- Zr2SrN3(010) surface (Pnma): r²SCAN specific surface energy 0.7 J/m²